Simulation summary

Task: estimate the HSE06 result for Ag2HgGeTeS3 (No. 8).
Answer: ΔH_mix relative to Ag2HgGeS4 (I-42m) and Ag2HgGeTe4 (I-42m) 16.08 meV atom⁻¹